As replacing O in tetragonal perovskite lead titanate (Wyckoff 1b site, 1-fold coordinated by Ti, mean neighbour distance 1.76 Å) was studied in r²SCAN with HSE06 band edges (remark: an unsure finite-size correction; the host's gap is unsure; this method missed its lab check), where its charge-state transition level (5+/7+) referenced to the VBM equals 0.41 eV and its charge-state transition level (5+/7+) under the CBM equals 2.65 eV.

Mn on Ti's site in anatase TiO2 (space group I41/amd) (net spin 2 μB at charge +1 and 3 μB at charge 0) was studied in HISS (remark: the same atoms are lower as another defect; the spin is unsure; may be a broken-symmetry spin state; the host itself traps this carrier about as well; this method missed its lab check), where its charge-state transition level (0/+) referenced to the VBM equals 1.27 eV and its donor ionization energy (0/+) equals 3.20 eV.

Within DD-RSH-CAM + a hydrogenic model with r²SCAN's band mass, Ag on Sb's site in BiSbTe3 (space group P2/m) (an ordered alloy) (remark: an unsure finite-size correction; spin-orbit coupling matters here, and is left out; less sure for a partly filled d or f shell; this method missed its lab check) is found to have an acceptor ionization energy (−/0) of 0.00 eV, a charge-state transition level (−/0) under the CBM of 0.47 eV, a charge-state transition level (2−/−) referenced to the VBM of 0.00 eV and a charge-state transition level (2−/−) under the CBM of 0.47 eV.

Within HSE06, W replacing C in Si2CN4 (silicon carbodiimide nitride) (space group Aea2) (remark: spin-orbit coupling matters here, and is left out; less sure for a partly filled d or f shell; the host's gap may be too narrow) is found to have a charge-state transition level (2−/−) referenced to the VBM of 3.99 eV and a charge-state transition level (2−/−) under the CBM of 1.80 eV.

A substitutional Zn atom neighboring a F interstitial in c-silicon (most stable geometry for each charge state) was studied in DD-r²SCAN (remark: the spin is unsure), where its charge-state transition level (0/+) referenced to the VBM equals 0.03 eV, its pressure derivative of the (+1/0) level position above the valence-band maximum equals -5 meV/GPa and its pressure coefficient of E_C − ε(+1/0) equals -12 meV/GPa.

Interstitial Ag in CaF2 (space group Fm-3m) was studied in DD-RSH-CAM (remark: a lower state may be missing; the guest may have taken a host atom's site; less sure for a partly filled d or f shell; the host's gap may be too wide; this method missed its lab check), where its charge-state transition level (−/+) referenced to the VBM equals 10.51 eV and its charge-state transition level (−/+) under the CBM equals 2.83 eV.

Al replacing Sc neighboring F replacing O in cubic scandium oxide (space group Ia-3) (most stable geometry for each charge state) was studied in r2SCAN (remark: one charge would lose its carrier to a band; not checked against measurements), where its acceptor ionization energy (−/0) equals 4.55 eV, its pressure derivative of the (0/-1) level position above the valence-band maximum equals 16 meV/GPa and its pressure coefficient of E_C − ε(0/-1) equals -8 meV/GPa.

Tc replacing Zr in m-zirconia (net magnetization 2 μB (q = -3), 1 μB (q = -4), metastable geometry for q = -4) was studied in HSE06 (remark: one charge is never the lowest (negative U); the spin is unsure; one charge would lose its carrier to a band), where its charge-state transition level (4−/3−) referenced to the VBM equals 5.29 eV and its charge-state transition level (4−/3−) under the CBM equals 0.00 eV.

Within r²SCAN with HSE06 band edges, Ag on Si's site in HfSiO4 (space group I41/amd) (remark: less sure for a partly filled d or f shell; the host's gap may be too narrow) is found to have a charge-state transition level (0/+) referenced to the VBM of 1.21 eV, a donor ionization energy (0/+) of 6.03 eV, an acceptor ionization energy (−/0) of 1.91 eV, a charge-state transition level (−/0) under the CBM of 5.34 eV, a charge-state transition level (2−/−) referenced to the VBM of 3.23 eV and a charge-state transition level (2−/−) under the CBM of 4.01 eV.

In adatom on a freestanding 1T-phase SnSe2 monolayer was studied in HSE06 (remark: the defect holds the carrier little better than the perfect sheet does; such values missed their lab check), where its charge-state transition level (+/2+) referenced to the VBM equals -0.53 eV, its charge-state transition level (+/2+) under the CBM equals 2.06 eV and its Fermi-level position of the +2/+1 charge-state transition, with the vacuum level as zero equals -7.11 eV.

Within DD-r²SCAN, Cr replacing La in A-lanthanum oxide (total magnetic moment 0 μB for q = +3 and 1 μB for q = +2) is found to have a charge-state transition level (2+/3+) referenced to the VBM of 1.14 eV and a charge-state transition level (2+/3+) under the CBM of 4.89 eV.

Within DD-r²SCAN, Zn replacing Ga neighboring an As vacancy in CuAu-type InGaAs2 (ordered phase of the alloy, minimum-energy defect configuration at each q) (remark: one charge would lose its carrier to a band; not checked against measurements) is found to have a charge-state transition level (0/2+) referenced to the VBM of -0.05 eV, a pressure derivative of the (+2/0) level position above the valence-band maximum of -108 meV/GPa and a pressure coefficient of E_C − ε(+2/0) of 207 meV/GPa.

Within DD-r²SCAN, La replacing Hf neighboring W replacing Hf in HfZrO4 (HZO) (space group Pc) (ordered phase of the alloy, minimum-energy defect configuration at each q) (remark: not checked against measurements) is found to have a charge-state transition level (0/+) referenced to the VBM of 3.53 eV, a pressure derivative of the (+1/0) level position above the valence-band maximum of 5 meV/GPa and a pressure coefficient of E_C − ε(+1/0) of 9 meV/GPa.

Within r2SCAN, Si replacing Zn neighboring an O vacancy in wurtzite zinc oxide (space group P63mc) (total magnetic moment 1 μB for q = +3 and 0 μB for q = +2) (remark: one charge is never the lowest (negative U); the pair isn't bound at some charges; this method missed its lab check) is found to have a charge-state transition level (2+/3+) referenced to the VBM of 0.23 eV and a charge-state transition level (2+/3+) under the CBM of 1.03 eV.

W replacing Sb in stibnite antimony trisulfide (4c Wyckoff site, 5 S neighbors, mean distance 2.70 Å) was studied in HSE06 (remark: spin-orbit coupling matters here, and is left out; less sure for a partly filled d or f shell; a charge may not be stable), where its charge-state transition level (2+/3+) referenced to the VBM equals 0.73 eV, its charge-state transition level (2+/3+) under the CBM equals 1.11 eV, its charge-state transition level (+/2+) referenced to the VBM equals 0.91 eV, its charge-state transition level (+/2+) under the CBM equals 0.93 eV, its charge-state transition level (0/+) referenced to the VBM equals 1.10 eV and its donor ionization energy (0/+) equals 0.73 eV.

Ni on Al's site in Ga7AlAs8 (space group F-43m) (an ordered alloy) was studied in r²SCAN with HSE06 band edges (remark: spin-orbit coupling matters here, and is left out; less sure for a partly filled d or f shell; this method missed its lab check), where its acceptor ionization energy (−/0) equals 0.50 eV and its charge-state transition level (−/0) under the CBM equals 0.98 eV.

Ca adatom on free-standing monolayer 2H-WS2 was studied in r²SCAN+rVV10 (remark: a shallow level, mostly set by the cell's size; depends on the cell's size; such values missed their lab check), where its charge-state transition level (0/+) referenced to the VBM equals 1.50 eV, its donor ionization energy (0/+) equals 0.47 eV and its Fermi-level position of the +1/0 charge-state transition, with the vacuum level as zero equals -4.45 eV.

Within HSE06, Sn replacing Hf neighboring W replacing Hf in baddeleyite-type hafnium oxide (most stable geometry for each charge state) (remark: its two charges lie on unlike sites or axes; not checked against measurements) is found to have a charge-state transition level (+/2+) referenced to the VBM of 2.93 eV, a pressure derivative of the (+2/+1) level position above the valence-band maximum of -3 meV/GPa and a pressure coefficient of E_C − ε(+2/+1) of 4 meV/GPa.

Na replacing Al in sapphire (alumina) (total magnetic moment 3 μB for q = +1 and 2 μB for q = 0) was studied in HISS (remark: the spin is unsure; this method missed its lab check), where its charge-state transition level (0/+) referenced to the VBM equals 1.25 eV and its donor ionization energy (0/+) equals 8.20 eV.

Within r²SCAN with HSE06 band edges, an Ag interstitial in B-niobium pentoxide (space group C2/c) (remark: a lower state may be missing; less sure for a partly filled d or f shell; a charge may not be stable; the host's gap is unsure) is found to have a charge-state transition level (2+/3+) referenced to the VBM of 1.37 eV, a charge-state transition level (2+/3+) under the CBM of 2.69 eV, a charge-state transition level (+/2+) referenced to the VBM of 1.48 eV and a charge-state transition level (+/2+) under the CBM of 2.58 eV.

Rh replacing Al in Ga3AlP4 (space group P-43m) (chemically ordered alloy) was studied in G0W0@r²SCAN + r²SCAN relaxation energies (remark: less sure for a partly filled d or f shell; a charge may not be stable; a lower state may be missing; not converged with the cell's size; not checked against measurements), where its charge-state transition level (+/2+) referenced to the VBM equals 0.24 eV.

Within HSE06, N on O's site in amorphous Ga-Zn oxide (Ga:Zn = 1:2) (mean over 3 sites with 4 Zn around the replaced O) (remark: a learned potential made the glass; not checked against measurements, and a related check on crystals missed) is found to have a charge-state transition level (−/+) referenced to the VBM of 1.57 eV.

Within HSE06, Sn replacing Si neighboring a H interstitial in α-quartz silica (space group P3221) (most stable geometry for each charge state) (remark: not checked against measurements) is found to have an acceptor ionization energy (−/0) of 4.29 eV.

Within r²SCAN with HSE06 band edges, P replacing Y in YAG (YAG) (space group Ia-3d) (remark: the host's gap may be too narrow) is found to have a charge-state transition level (2−/0) referenced to the VBM of 5.00 eV and a charge-state transition level (2−/0) under the CBM of 1.25 eV.